{"compound": "ordered WSe0.25Te1.75", "space_group": "P3m1", "system": "-1% uniaxial strain parallel to [1-100]", "method": "rev-vdW-DF2", "energy relative to the unstrained cell [meV/atom]": 1.081, "uniaxial stress, positive in tension [GPa]": -1.377}
{"compound": "Pb2MgSSe2", "space_group": "Immm", "system": "biaxial ε∥ = +1%, (010) plane", "method": "PBE", "energy relative to the unstrained cell [meV/atom]": 2.307, "mean in-plane stress, positive in tension [GPa]": 1.266}
{"compound": "ZrTi3Si4", "space_group": "Pm", "system": "+2.4% biaxial strain in the (001) plane", "method": "PET-OMAD-S (machine-learned potential)", "energy relative to the unstrained cell [meV/atom]": 14.17, "mean in-plane stress, positive in tension [GPa]": 5.991}
{"compound": "ordered Ge0.5Si2.5C", "space_group": "Pmm2", "system": "biaxial ε∥ = +1%, (001) plane", "method": "GFN1-xTB (tight binding)", "energy relative to the unstrained cell [meV/atom]": 2.083, "mean in-plane stress, positive in tension [GPa]": 2.071}